Computed values

| crystal | space group | method | result |
|---|---|---|---|
| In3BP4 | Pmm2, No. 25 | PET-OMAD-S (machine-learned potential) | G_Hill 37.47 GPa; Young's modulus (Voigt–Reuss–Hill average) 96.55 GPa; polycrystalline Poisson's ratio ν (Hill average) 0.288; polycrystalline longitudinal elastic wave velocity vl 5.181 km s⁻¹; transverse wave speed cT in a polycrystalline solid 2.826 km s⁻¹; Debye temperature ΘD from the average sound velocity 339.1 K |
| Zn2Sn2SbP3 | C2 | GGA-PBEsol | G_Hill 35.36 GPa; Young's modulus (Voigt–Reuss–Hill average) 89.76 GPa; highest Γ-point phonon frequency of the simulation cell 330.9 cm^-1; mixing energy relative to ZnSnP2 and ZnSnSb2 in the I-42d structure 28.39 meV per atom; polycrystalline Poisson's ratio ν (Hill average) 0.269; polycrystalline longitudinal elastic wave velocity vl 4.732 km s⁻¹ |
| NbRhCo3Ni | R3m, No. 160 | PET-OMat-S (machine-learned potential) | G_Hill 93.19 GPa; Young's modulus (Voigt–Reuss–Hill average) 243.3 GPa; highest Γ-point phonon frequency of the simulation cell 374.0 cm^-1; mixing energy relative to NbRhNi4 and NbRhCo4 in the F-43m structure 10.07 meV per atom; polycrystalline Poisson's ratio ν (Hill average) 0.305; polycrystalline longitudinal elastic wave velocity vl 5.886 km s⁻¹ |
| BaGa2Se4 | I4/m | GGA-PBEsol | G_Hill 7.08 GPa; Young's modulus (Voigt–Reuss–Hill average) 19.01 GPa; second-order elastic constant C11 42.20 GPa; second-order elastic constant C12 16.59 GPa; second-order elastic constant C13 2.59 GPa |
| Cd6S2TeSe3 | Cm, No. 8 | PET-MAD-S 1.6 (machine-learned potential) | G_Hill 15.04 GPa; Young's modulus (Voigt–Reuss–Hill average) 40.93 GPa; highest Γ-point phonon frequency of the simulation cell 266.2 cm^-1; mixing energy relative to Cd3STe2 and Cd3SSe2 in the P3m1 structure 5.243 meV per atom; polycrystalline Poisson's ratio ν (Hill average) 0.361; polycrystalline longitudinal elastic wave velocity vl 3.597 km s⁻¹ |
| NaSrP | F-43m, No. 216 | PET-MAD-S 1.6 (machine-learned potential) | G_Hill 20.30 GPa; Young's modulus (Voigt–Reuss–Hill average) 51.03 GPa; second-order elastic constant C11 71.24 GPa; second-order elastic constant C12 16.84 GPa; second-order elastic constant C44 16.67 GPa; polycrystalline Poisson's ratio ν (Hill average) 0.257 |
| In4PAs2Sb | P-42m, No. 111 | PET-OMAD-S (machine-learned potential) | G_Hill 24.32 GPa; Young's modulus (Voigt–Reuss–Hill average) 63.16 GPa; second-order elastic constant C11 74.25 GPa; second-order elastic constant C12 41.54 GPa; second-order elastic constant C13 41.73 GPa; second-order elastic constant C33 71.83 GPa |
| Au2Al2SeS3 | Cm, No. 8 | GGA-PBEsol | G_Hill 11.70 GPa; Young's modulus (Voigt–Reuss–Hill average) 31.36 GPa; polycrystalline Poisson's ratio ν (Hill average) 0.340; polycrystalline longitudinal elastic wave velocity vl 2.941 km s⁻¹; transverse wave speed cT in a polycrystalline solid 1.447 km s⁻¹ |
| LaScS2 | R3m | PET-OMat-S (machine-learned potential) | G_Hill 48.12 GPa; Young's modulus (Voigt–Reuss–Hill average) 121.2 GPa; second-order elastic constant C11 132.2 GPa; second-order elastic constant C12 49.75 GPa; second-order elastic constant C13 61.24 GPa; second-order elastic constant C33 150.3 GPa |
| MgLaAg2Zn2 | P-3m1 | SevenNet-0 (machine-learned potential) | G_Hill 13.94 GPa; Young's modulus (Voigt–Reuss–Hill average) 38.44 GPa; second-order elastic constant C11 88.58 GPa; second-order elastic constant C12 48.31 GPa; second-order elastic constant C13 37.20 GPa; second-order elastic constant C33 64.28 GPa |
| Ti2GaC | R3m, No. 160 | MACE-MPA-0 (machine-learned potential) | G_Hill 85.38 GPa; Young's modulus (Voigt–Reuss–Hill average) 212.9 GPa; second-order elastic constant C11 262.0 GPa; second-order elastic constant C12 93.40 GPa; second-order elastic constant C13 76.04 GPa; second-order elastic constant C33 247.1 GPa |
| Al5PSb4 | I-4, No. 82 | PET-OMat-S+D3(BJ) (machine-learned potential) | G_Hill 32.00 GPa; Young's modulus (Voigt–Reuss–Hill average) 81.53 GPa; second-order elastic constant C11 95.50 GPa; second-order elastic constant C12 38.41 GPa; second-order elastic constant C13 46.02 GPa; second-order elastic constant C33 88.76 GPa |